{"formula": "Hf-Fe-Rh-Tl compound HfFeRhTl", "sg": "No. 216", "xc": "DFT (PBEsol)", "elastic constant C44 [GPa]": 97.65, "Poisson's ratio (Hill average)": 0.312, "longitudinal speed of sound in a polycrystal [km/s]": 4.561, "transverse speed of sound in a polycrystal [km/s]": 2.385, "elastic Debye temperature [K]": 316.6}